Simulation summary

the reaction SiCl2SiCl3* → SiCl3* + SiCl2* on Si-terminated tetragonal MoSi2(112) precovered with 3.2 CH per nm², 1.24 nm² cell | r2SCAN+rVV10//rev-vdW-DF2 (remark: the same calculation in rev-vdW-DF2 missed its lab check on clean surfaces' barriers; the surface itself rearranges; the barrier may be too high, as the path starts above the reactants' lowest state) | reverse activation barrier from the separately adsorbed products: 1.70 eV
non-crystalline Si3N4 with 4.3 surface NH2 and 4.3 surface NH per square nanometer, reaction N-H* + Hf(NMe2)4 → N-Hf(NMe2)3* + HNMe2 (Hf(NMe2)4 = tetrakis(dimethylamido)hafnium) at a full inhibitor layer of 2,2,6,6-tetramethyl-3,5-heptanedione (enol) (bound by Hthd + NH2* → C11H19O2* + NH3; 1.7 per nm²), cell footprint 1.16 nm², gas pressure set to 10 Pa | transition-state theory on HSE06-D3(BJ)//r2SCAN+rVV10 (remark: not checked against measurements; from a constrained structure, not a true saddle; its edge-sharing tetrahedra may be unusually reactive; one patch of a glass that a learned potential made; the final products' energy is unknown; the slab has a lower form; with estimated vibrations) | log10 of the net rate per site in s⁻¹, ignoring competing reactions (150 °C): -73.0 | log10 of the net rate per site in s⁻¹, ignoring competing reactions (250 °C): -60.3 | log10 of the net rate per site in s⁻¹, ignoring competing reactions (350 °C): -51.7
pristine RuAl(110), surface Ru atom (bonded to 6 Al and 4 Ru, and to O of the adsorbate; level with the adsorbate-free surface's top heavy atom) beside reacted SiMe3(OMe) (split into C3H9OSi (on Al and Ru) and CH3 (on Al and Ru)), adsorbed at an areal density of 1.00/nm² | r2SCAN ΔSCF on r2SCAN+rVV10 geometries (remark: its lab check passed, but had no case like this; other products may be lower) | core-level Ru 3d5/2 binding-energy shift (relative to the substrate's own line): -0.04 eV | initial-state part of the Ru 3d5/2 shift (relative to the substrate's own line): 0.08 eV | final-state (screening) part of the Ru 3d5/2 shift (relative to the substrate's own line): -0.12 eV
InGaZnO4 with an amorphous structure, In atom (bonded to 5 O at 2.04 to 2.60 Å), defect-free, melt-quenched sample 7 | r2SCAN (remark: such values missed their lab check, which had only other elements; a learned potential made the glass) | quadrupole coupling C_Q of ¹¹⁵In: -288 MHz | field-gradient asymmetry η: 0.55
P63mc 4H-SiC with 0.781% substitution of C by As (3.8×10²⁰ cm⁻³), neutral dopant in a periodic supercell, hexagonal site with 4 Si neighbors, undoped r2SCAN lattice parameters, 3m site symmetry, without SOC | TASK on r2SCAN geometries (remark: the same calculation in HSE06 missed its lab check; another form is close in energy, and other methods may prefer it) | calculated change in the band gap (undoped host with as many electrons in jellium): -0.010 eV | optical effective mass (undoped host with as many electrons in jellium): 0.390 m_e | unscreened plasma energy (undoped host with as many electrons in jellium): 1.16 eV
(110) surface of MgF2, ligand transfer F* + BCl3 → Cl* + BFCl2, which hands Cl to a top Mg atom (originally bonded to 5 F), surface unit cell of 1.58 nm² | r2SCAN+rVV10 | zero-point correction to the adsorption energy before reaction: 0.03 eV
a-In–Ga–Zn–O with cation ratio In:Ga:Zn = 1:3:2, O atom (neighbours In at 2.11 Å (which has 5 O), Ga at 2.12 Å (5 O), Zn at 2.18 Å (5 O), In at 2.24 Å (3 O); 2.36 Å from the defect) at an O vacancy holding one H (charge -1; as H on metal; the missing O was bonded to 2 In, 1 Ga and 1 Zn; nearest metals In at 2.0 Å, In at 2.2 Å, Ga at 2.2 Å, Zn at 2.3 Å and Ga at 3.5 Å) | HSE06 on r2SCAN geometries (remark: such values missed their lab check; a learned potential made the glass; metals trap two of the electrons, and in HSE06 such forms are almost never as stable as charge +1) | quadrupole coupling C_Q of ¹⁷O: -3.21 MHz | field-gradient asymmetry η: 0.51
the gas-phase reaction TiCl3(NEtMe) → TiHCl3 + MeN=CHMe | ωB97M-V//PBE0-D3(BJ) (remark: not checked against measurements; the saddle lies below the separated products) | activation enthalpy at 298 K (one step): 195.9 kJ/mol | Gibbs energy of activation at 298 K and 1 bar (one step): 199 kJ/mol | Gibbs energy of activation at 500 K and 1 bar (one step): 200 kJ/mol | Gibbs energy of activation at 700 K and 1 bar (one step): 201 kJ/mol
•Al≡N3 center near the Si3N4 interface with polar Al0.25Ga0.75N surfaces, depth 0.7 Å in Al0.25Ga0.75N from interface 1 between metal-polar (0001) Al0.25Ga0.75N and Si3N4 | HSE06 (remark: one site in one model; this method missed its lab check) | isotropic Al-27 hyperfine coupling of the atom with the most spin (charge state 0): 624.6 MHz
amorphous Al2O3 surface with an OH density of 7.2 nm⁻², reaction O-H* + MoF6 → O-MoF5* + HF at a full inhibitor layer of acetic acid (bound by AcOH + OH* → C2H3O2* + H2O; 5.4 per nm²), less one molecule per cell,, 1.11 nm² surface unit cell | r2SCAN+rVV10 (remark: not checked against measurements; one patch of a glass that a learned potential made; the reference layer relaxed to a lower form; the slab has a lower form) | transition-state energy (relative to the separated reactants): 1.02 eV | activation barrier (from the adsorbed state): 1.58 eV | shift of the transition-state energy by the inhibitor (inhibited less uninhibited surface, each at its best site): 2.27 eV | reaction energy (from the separated reactants to the adsorbed products): -0.35 eV | reaction energy (from the separated reactants to the separated products): 0.13 eV
splitting by Cl⁻, with water as the solvent, of the Ti–N bond in the Ti(OH)3-NHTi(OH)3 cluster used to model the oxidised surface of a nitride of titanium, 3 additional explicit waters, etchant concentration 1 mol/L, via initial coordination of the entering group to the metal | ωB97M-V/SMD//B3LYP-D4 (remark: this method missed its lab check; includes the metal's uptake of water; the metal may hold too few waters; forms with a further bridge, which can be much lower, were left out) | electronic energy of the product complex relative to the separated reactants: -139.3 kJ/mol
clean Si(001)-(2×1) surface, neutral As atom on Si's site, surface cell area 2.36 nm² | rev-vdW-DF2//r2SCAN+rVV10 (remark: r2SCAN+rVV10 missed its lab check) | segregation energy from the ninth atomic layer to the top atomic layer (negative if favourable): -1.17 eV | segregation energy from the ninth atomic layer to the second atomic layer (negative if favourable): -0.33 eV | segregation energy from the ninth atomic layer to the third atomic layer (between the dimer rows) (negative if favourable): -0.10 eV | segregation energy from the ninth atomic layer to the third atomic layer (under a dimer row) (negative if favourable): -0.29 eV | segregation energy from the ninth atomic layer to the fourth atomic layer (between the dimer rows) (negative if favourable): -0.13 eV | segregation energy from the ninth atomic layer to the fourth atomic layer (under a dimer row) (negative if favourable): -0.37 eV
TiN(111) covered by a complete O layer continuing the N sublattice, with H on one third of the O atoms, reaction O-H* + Ru(tmm)(CO)3 → O-Ru(CO)3(tmm·H)* (Ru(tmm)(CO)3 = tricarbonyl(trimethylenemethane)ruthenium) at a full inhibitor layer of trimethoxy(propyl)silane (bound by Si(nPr)(OMe)3 + H* → SiC5H13O2* + CH4O; 1.8 per nm²), 1.62 nm² surface unit cell | r2SCAN+rVV10 (remark: not checked against measurements; from a constrained structure, not a true saddle) | transition-state energy (relative to the separated reactants): 1.08 eV | activation barrier (from the adsorbed state): 1.72 eV | shift of the transition-state energy by the inhibitor (inhibited less uninhibited surface, each at its best site): 0.23 eV
adsorbate-free Rh (111) facet, C atom (bonded to 3 F and C; C-F 1.34 to 1.35 Å, C-C 1.52 Å) of intact adsorbed hexafluoroacetylacetone (enol), adsorbed at an areal density of 1.01/nm² | r2SCAN+rVV10 | height above the adsorbate-free surface's top heavy atom: 3.1 Å
a-In–Ga–Zn–O with cation ratio In:Ga:Zn = 4:2:3, O atom (bonded to 2 In, 1 Ga and 1 Zn at 1.94 to 2.20 Å), defect-free, melt-quenched sample 4 | HSE06 on r2SCAN geometries (remark: such values missed their lab check; a learned potential made the glass) | quadrupole coupling C_Q of ¹⁷O: 1.62 MHz
amorphous In-Zn mixed oxide with a molar In-to-Zn ratio of 5:1, In atom (bonded to 6 O; to 5 O without the defect; 2.84 Å from the defect) at interstitial H (charge -1; as a hydroxyl; nearest metals In at 2.7 Å, In at 2.8 Å, In at 2.8 Å, In at 2.8 Å and In at 2.9 Å) | LAK on r2SCAN geometries (remark: such values missed their lab check, which had only other elements; a learned potential made the glass; metals trap two of the electrons, and in HSE06 such forms are almost never as stable as charge +1; includes a lasting rearrangement of the glass) | quadrupole coupling C_Q of ¹¹⁵In: 194 MHz
bare Cu(111), reaction SiH3(NSi2H6) → SiH2(NSi2H6)* + H*, 0.88 nm² cell, gas at 10 Pa | transition-state theory on rev-vdW-DF2//r2SCAN+rVV10 (remark: this method missed its lab check on sticking probabilities; assumes that the H is carried off) | log10 of the net rate per site in s⁻¹, ignoring competing reactions (150 °C): 4.4 | log10 of the net rate per site in s⁻¹, ignoring competing reactions (250 °C): 3.9 | log10 of the net rate per site in s⁻¹, ignoring competing reactions (350 °C): 3.2 | log10 of the net rate per site in s⁻¹, ignoring competing reactions (450 °C): 2.5
hexagonal Cu3Sn (#194), cell and coordinates from the r²SCAN meta-GGA | HSE06 | ballistic conductance per area (across the (0001) plane): 0.716 ×10¹⁵ S/m² | ballistic conductance per area (across the (10-10) plane): 0.728 ×10¹⁵ S/m² | ballistic conductance per area (across the (11-20) plane): 0.748 ×10¹⁵ S/m² | ballistic conductance per area (across the (10-11) plane): 0.763 ×10¹⁵ S/m²
a-In–Ga–Zn–O with cation ratio In:Ga:Zn = 1:1:4, O atom (bonded to 1 In, 1 Ga and 2 Zn; 2.72 Å from the defect) at interstitial H (charge -1; as H on metal; nearest metals Zn at 1.6 Å, Zn at 2.0 Å, Zn at 2.5 Å, Zn at 2.7 Å and Zn at 3.1 Å) | LAK on r2SCAN geometries (remark: such values missed their lab check; a learned potential made the glass; usually not the lowest form at this charge) | quadrupole coupling C_Q of ¹⁷O: -2.97 MHz
tetragonal LiLaBi2 (#129), cell and coordinates from the r²SCAN meta-GGA | r2SCAN (remark: without dispersion, so weakly bound layers or chains may lie too far apart) | mean Fermi velocity: 9.49 ×10⁵ m/s
gaseous Rh(allyl)2, name: bis(allyl)rhodium | binary-encounter-Bethe (BEB) theory on Hartree-Fock orbitals with an ωB97M-V threshold (remark: not checked against measurements; its ionization threshold is unsure; Hartree-Fock's electronic state may differ from DFT's) | total electron-impact ionization cross section at 8 eV: 0.0868 Å² | total electron-impact ionization cross section at 10 eV: 0.580 Å² | total electron-impact ionization cross section at 12 eV: 1.51 Å² | total electron-impact ionization cross section at 15 eV: 3.57 Å² | total electron-impact ionization cross section at 20 eV: 7.72 Å² | total electron-impact ionization cross section at 30 eV: 13.9 Å²
bare MgO(100), O atom (bonded to O and 2 Mg of the surface) of adsorbed atomic O, coverage 0.71 per nm² | r2SCAN on r2SCAN+rVV10 geometries (remark: less sure, as electrons probably drifted into a level that the hole pulls down) | Bader charge of O (with the core hole, counting its charge): -0.41 e | adsorbate's gain of Bader electrons with the core hole (which overstates the charge transfer): 0.65
rhombohedral Bi3Se4 (#166), cell and coordinates from the r²SCAN meta-GGA | r2SCAN (remark: without dispersion, so weakly bound layers or chains may lie too far apart) | ballistic conductance per area (across the (0001) plane): 0.104 ×10¹⁵ S/m² | ballistic conductance per area (across the (10-10) plane): 0.262 ×10¹⁵ S/m² | ballistic conductance per area (across the (11-20) plane): 0.273 ×10¹⁵ S/m² | ballistic conductance per area (across the (10-11) plane): 0.260 ×10¹⁵ S/m²
In at the coincidence interface of Cu(111) with N-terminated WC-type TaN(0001), one solute atom per 0.66 nm², matched at 4:3 surface cells, rotated by 30°, TaN strained by -0.6% and -0.6% | r2SCAN (remark: this method missed its lab check; an idealized interface, with no sites tried inside the TaN; the fracture surfaces are metastable) | Rice-Wang change in the work of separation per solute atom (negative if embrittling) (solute on the TaN fracture surface): -1.47 eV | change in the work of separation per area (solute on the TaN fracture surface): -0.35 J/m²
H⁻ + HCHO⁺ ion-pair channel of gas-phase CH2OH under electron impact, parent molecule: hydroxymethyl radical | B2GP-PLYP-D3(BJ)//ωB97X-D3(BJ) (remark: not checked against measurements) | thermochemical threshold energy at 0 K: 11.53 eV
gaseous MgCl(OMe), name: chloro(methoxo)magnesium | ωB97M-V//ωB97X-D3(BJ) | change in the cation's energy on relaxing from the neutral's geometry: -0.40 eV | change in the anion's energy on relaxing from the neutral's geometry: -0.42 eV
adsorbate-free Mo (110) facet, surface Mo atom (bonded to H and 10 Mo, and to 2 C and Ru of the adsorbate; 0.3 Å above the adsorbate-free surface's top heavy atom) beside intact adsorbed RuCpEt(CO)2, adsorbed at an areal density of 0.89/nm² | r2SCAN+rVV10 | bond length Mo-H: 1.93 Å | shortest bond length Mo-Mo: 2.65 Å | longest bond length Mo-Mo: 3.30 Å | shortest bond length Mo-C (to the adsorbate): 2.38 Å | longest bond length Mo-C (to the adsorbate): 2.47 Å | bond length Mo-Ru (to the adsorbate): 2.73 Å
gas-phase reaction cyclo[C(CH3)(SiI3)CHCHCHCH] → cyclo[C(CH2)CHCHCHCH] + SiHI3 | r2SCAN-D4//PBE0-D3(BJ) (remark: not checked against measurements) | reaction enthalpy at 298 K: 131.7 kJ/mol
one Ir atom on defect-free freestanding single-layer 1T-PtS2 | HSE06+rVV10 on r2SCAN+rVV10 geometries (remark: not checked against measurements; a trap on the path costs more to leave) | barrier to pass through the sheet from where it lands: 2.09 eV
amorphous Ga-Zn oxide (Ga:Zn = 1:5), O atom (bonded to 1 Ga and 2 Zn; 3.60 Å from the defect) at interstitial H (charge +1; as a hydroxyl; nearest metals Zn at 2.4 Å, Zn at 2.4 Å, Zn at 2.6 Å, Zn at 2.8 Å and Zn at 2.8 Å) | r2SCAN (remark: not checked against measurements; a learned potential made the glass; includes a lasting rearrangement of the glass; without the cell's charged background, about 0.2 eV higher per unit of positive charge; with the core hole its sign may differ) | initial-state O 1s binding-energy shift (relative to its element's mean in the defect-free film): -0.35 eV | initial-state O 1s binding-energy shift (relative to the same atom without the defect): -0.08 eV
single Ru adatom on Co(0001) with 0.25 ML Mg substituted into the top layer | r2SCAN+rVV10 (remark: this method missed its lab check on metal adatoms; the added element's arrangement is assumed) | adsorption energy from the free atom (negative if bound): -5.494 eV
SiOCH model surface of methylated a-SiO2 (2.8 Si-CH3/nm², 1.4 OH/nm²), reaction [C4H11O3Si]* + Ru(tmm)(CO)3 → [C4H11O3Si]Ru(tmm)(CO)2* + CO (Ru(tmm)(CO)3 = tricarbonyl(trimethylenemethane)ruthenium) at a full inhibitor layer of butyltrihydroxysilane (bound by Si(nBu)(OH)3 → SiC4H11O3* + H*; 2.8 per nm²), cell footprint 1.45 nm², gas pressure set to 10 Pa | transition-state theory on r2SCAN+rVV10 (remark: not checked against measurements; an unconfirmed saddle; one patch of a glass that a learned potential made; the slab may have a lower form; with estimated vibrations) | log10 of the net rate per site in s⁻¹, ignoring competing reactions (150 °C): -16.7 | log10 of the net rate per site in s⁻¹, ignoring competing reactions (250 °C): -13.6 | log10 of the net rate per site in s⁻¹, ignoring competing reactions (350 °C): -11.5